Simulation summary

We ran DFT (LDA) on Ga2B3N2P3 in Cm and found that its formation enthalpy is -0.3 eV/atom.
When Al1 As1 In2 Sb2 in P3m1 is calculated with DFT (LDA) (remark: doubtful: it includes the strain energy of another functional's geometry), the formation enthalpy is -0.2 eV/atom.
We ran SevenNet-l3i5 (machine-learned potential) on O6 Sn1 Sr2 Ti1 in I4/m and found that its formation enthalpy is -2.7 eV/atom.
When Si8GeC5Sn2 in P3m1 is calculated with MACE-MPA-0 (machine-learned potential), the formation enthalpy is 0.6 eV/atom.
When Bi1 Sb1 Te3 in R3m is calculated with PBE+D3(BJ), the formation enthalpy is -0.2 eV/atom.
We ran PBE+D3(BJ) on S4 Se2 W3 in Cm and found that its formation enthalpy is -0.8 eV/atom.
We ran PBE+D3(BJ) on Ca1 I1 Ni1 P1 in R3m and found that its formation enthalpy is -0.8 eV/atom.
When CdHgSTe in P3m1 is calculated with SevenNet-l3i5 (machine-learned potential), the formation enthalpy is -0.3 eV/atom.
When Cd1 Na2 S4 Sn1 in I-42m is calculated with DFT (PBEsol), the formation enthalpy is -0.8 eV/atom.
When α-SnO in P4/nmm is calculated with SevenNet-0 (machine-learned potential) (remark: doubtful: it includes the strain energy of another functional's geometry), the formation enthalpy is -1.3 eV/atom. Measurements on SnO (P4/nmm) find a formation enthalpy of -281 kJ/mol (298 K).
When InGaAlAs3 in Pm is calculated with DFT (PBEsol), the formation enthalpy is -0.3 eV/atom.
When AuCu3-type YIn3 is calculated with rVV10 (remark: doubtful: it includes the strain energy of another functional's geometry), the formation enthalpy is -0.4 eV/atom.